According to DFT (PBEsol), Co₇Ni₅ [Pmm2, orthorhombic] (ε_[001] = +2%, uniaxial) has a mean atomic volume of 10.5 Å3/atom.
According to vdW-DF3-opt1, LaPtAlO₆ [P312, trigonal] (-2% (10-10) biaxial strain) has a density of states within about 0.2 eV of the Fermi energy of 0.865 states/eV per atom.
At the DFT (PBEsol) level, SrNi₂O₆ [P-31m, trigonal] shows a formation energy from the elements of -1.10 eV/atom.
According to DFT (r2SCAN), C₁₄H₁₄B₂N₂O₁₂Pt [P-1, triclinic] has a theoretical direct band gap of 1.905 eV.
At the PBEsol+DMFT level, SrLa₂RuO₆ [R-3, rhombohedral] shows a largest local d moment surviving at long times in the paramagnet of 1.739 μB and a max. d-shell μ_inst of 2.090 μB.
At the PBEsol+DMFT level, W2Au10Zn3Pd [Amm2] (-1.5% biaxial strain in the (001) plane) shows a largest local d moment surviving at long times in the paramagnet of 0.017 μB, a max. d-shell μ_inst of 0.660 μB and a quasiparticle mass renormalisation of 1.002.
At the DFT (PBEsol) level, Ag₂CdGeSSe₃ [P1, triclinic] shows an energy per atom referenced to the Cm atomic arrangement of 1.202 meV per atom.
At the hybrid DFT (HSE06) level, Cr₃Pt₅ [P4/mmm, tetragonal] shows a formation energy from the elements of -0.31 eV/atom.
At the PET-MAD-S 1.6 (machine-learned potential) level, AgAu₂AsTe₄ [I-42m, tetragonal] shows a min. optical phonon freq. at Γ (imag. as negative) of 14.94 cm-1.
At the DFT-LDA level, lanthanum bismuthide [P4/mmm, tetragonal] (under an applied pressure of 1.5 GPa) shows a density of states within about 0.2 eV of the Fermi energy of 0.496 states/eV per atom.
According to rSCAN, Cs₂YScO₄ [P-3m1, trigonal] (remark: doubtful: it includes the strain energy of another functional's geometry) has a formation energy from the elements of -2.82 eV/atom.
According to DFT (PBEsol), WMoRuNi [Pmm2] (+0.8% uniaxial strain along [010]) has a density of states within about 0.2 eV of the Fermi energy of 0.951 states/eV per atom, an average electron speed at the Fermi level of 3.510 10⁵ m/s, an elastic strain energy of 0.985 meV per atom and a uniaxial normal stress (compression negative) of 3.018 GPa.
According to GFN1-xTB (tight binding), GaAl₂PAs₂ [Imm2, orthorhombic] (-3% (100) biaxial strain) has a mean atomic volume of 21.3 Å3/atom.
According to DFT (PBEsol), LiNbCoAl [F-43m, cubic] (remark: without LO-TO splitting) has a highest-frequency Γ mode without LO–TO splitting of 507 cm-1.
At the MACE-MPA-0 (machine-learned potential) level, Zr₂NiGa [P4/mmm, tetragonal] (remark: without LO-TO splitting) shows a highest-frequency Γ mode without LO–TO splitting of 161 cm-1.
At the BEEF-vdW level, MoTlO₄ [Cmmm, orthorhombic] shows a formation energy from the elements of -1.34 eV/atom.